Simulation summary

Formula & Space group & Case & Method & Remark & Result \\
\hline
hexagonal MoAl5 & No. 182 & Pd-for-Al substitution (PdAl) (site 3 of 3), 1 out of 40 & DFT-PBEsol & - & density of electronic states g(E) within roughly 0.4 eV on either side of the Fermi level 0.264 states/eV per atom \\
tetragonal CuZrP2 & No. 129 & Co-for-Cu substitution (CoCu), 1 out of 8 & HISS & - & density of electronic states g(E) within roughly 0.4 eV on either side of the Fermi level 0.197 states/eV per atom \\
trigonal AuNiBi2 & No. 164 & - & hybrid DFT (HSE06) & doubtful: it includes the strain energy of another functional's geometry & enthalpy of formation -0.1 eV/atom \\
Pt3Ag & C2/m & neutral O interstitial, 36-atom cell & r²SCAN+D3(BJ) & - & density of electronic states g(E) within roughly 0.4 eV on either side of the Fermi level 0.940 states/eV per atom \\
tetragonal NbCuAl & No. 107 & - & DFT (r2SCAN) & - & cell parameter a 2.885 Å; cell parameter along the c axis 10.59 Å; density 6.911 g/cm3; mean nearest-neighbour (NN) spacing 2.592 Å; shortest interatomic distance 2.506 Å \\
orthorhombic TiNb12Al3 & No. 47 & neutral antisite Al on the Nb sublattice (AlNb) (site 4 of 5), 32-atom host supercell & DFT-PBEsol & - & density of electronic states g(E) within roughly 0.4 eV on either side of the Fermi level 1.019 states/eV per atom \\
monoclinic In7As2Sb5 & No. 12 & Si-for-As substitution (SiAs), 1 out of 6 & DFT (r2SCAN) & - & density of electronic states g(E) within roughly 0.4 eV on either side of the Fermi level 0.516 states/eV per atom \\
Nb6CP2 & C2/m & - & DFT (r2SCAN) & - & V/N 15 Å^3/atom \\
tetragonal Ta3WMo2 (110) & No. 123 & 9.0 Å thick & hybrid DFT (HSE06) & - & theoretical E_g 0.0 eV \\
Na2ThF6 & P-31m & (11-20) surface, 8.4 Å film & hybrid DFT (HSE06) & - & mean nearest-neighbour (NN) spacing 2.184 Å; height difference between the highest and lowest nuclei in the film 6.868 Å; shortest interatomic distance 2.107 Å \\
hexagonal TiCo6Si6 (10-11) & No. 191 & 7.3 Å thick & PBEsol+DMFT & - & theoretical E_g 0.0 eV \\
triclinic ordered In0.75Ga0.25Se & No. 1 & neutral Se monovacancy (VSe) (site 2 of 8), 32-atom host supercell & r²SCAN+D3(BJ) & - & theoretical largest gap near E_F 0.645 eV; theoretical E_LUMO − E_HOMO 0.645 eV \\
tetragonal Fe3RhCo2 (110) & No. 123 & 8.1 Å thick & DFT-PBEsol & - & vacuum work function 5.0 eV \\
SrMg2PtGe & I4mm & (100) surface, 6.6 Å film & optB86b-vdW & - & theoretical E_g 0.0 eV \\
hexagonal BaIr2Ga9 & No. 191 & neutral Ir monovacancy (VIr), vs. pure elements, 24 atoms/cell & DFT-PBEsol & - & formation energy 1.8 eV \\
PdPtGe & P31m & neutral Pd vacancy, 27-atom cell & DFT-PBEsol & - & density of electronic states g(E) within roughly 0.4 eV on either side of the Fermi level 0.241 states/eV per atom \\